With r²SCAN, we obtain for the Ti-Pd-In compound Ti₂Pd₂In in No. 127 an energy of formation of -0.54 eV/atom.